Computed values

interface between Ba$_3$Ru and Al$_2$O$_3$ by DFT-r2SCAN (remark: a learned potential made the glass; this method failed a lab check: effective work function on HfO₂) => EWF 3.268 eV
interface between crystalline Al and Al$_2$O$_3$ by DFT-r2SCAN (remark: a learned potential made the glass; this method failed its lab check) => EWF 3.520 eV
Zr3Si on amorphous ZrO2 by DFT-r2SCAN (remark: a learned potential made the glass; this method failed a lab check: effective work function on HfO₂) => EWF 3.674 eV
crystalline Nb3TaN4 on amorphous ZrO2 with 4.5 O/nm² between them by DFT-r2SCAN (remark: a learned potential made the glass; this method failed its lab check) => EWF 4.480 eV
interface between crystalline Al$_3$Re and HfO$_2$, with 4.5 O/nm² at the interface by DFT-r2SCAN (remark: a learned potential made the glass; this method failed its lab check) => EWF 3.672 eV
interface between largely disordered HfPb and ZrO$_2$, with 2 O/nm² at the interface by DFT-r2SCAN (remark: a learned potential made the glass; this method failed its lab check) => EWF 3.461 eV
interface between Mo$_3$Sr and HfSiO$_4$ by DFT-r2SCAN (remark: a learned potential made the glass; this method failed a lab check: effective work function on HfO₂) => EWF 3.604 eV
interface between largely disordered AlIr and HfO$_2$, with 7 O/nm² at the interface by DFT-r2SCAN (remark: a learned potential made the glass; this method failed its lab check) => EWF 4.497 eV
interface between crystalline Nb$_3$TaN$_4$ and HfO$_2$, with 4.5 O/nm² at the interface by DFT-r2SCAN (remark: a learned potential made the glass; this method failed its lab check) => EWF 4.602 eV
Tl3Y on amorphous SiO2 by DFT-r2SCAN (remark: a learned potential made the glass) => EWF 3.739 eV, Φ$_m$ of the separated electrode 3.587 eV, unrelaxed W$_{sep}$ 0.504 J m-2
interface between crystalline Ta$_3$Nb and HfO$_2$, with 2 O/nm² at the interface by DFT-r2SCAN (remark: a learned potential made the glass; this method failed its lab check) => EWF 3.816 eV
interface between crystalline Ni$_3$Mo and ZrO$_2$, with 4.5 O/nm² at the interface by DFT-r2SCAN (remark: a learned potential made the glass; this method failed its lab check) => EWF 4.512 eV
interface between BaHf and ZrO$_2$ by DFT-r2SCAN (remark: a learned potential made the glass; this method failed a lab check: effective work function on HfO₂) => EWF 3.527 eV
Hf3Pt on amorphous HfO2 by DFT-r2SCAN (remark: a learned potential made the glass; this method failed a lab check: effective work function on HfO₂) => EWF 3.399 eV
interface between Ag$_3$Ru and Al$_2$O$_3$ by DFT-r2SCAN (remark: a learned potential made the glass; this method failed a lab check: effective work function on HfO₂) => EWF 4.200 eV
interface between crystalline TaZrN$_2$ and Al$_2$O$_3$, with 2 O/nm² at the interface by DFT-r2SCAN (remark: a learned potential made the glass; this method failed its lab check) => EWF 4.808 eV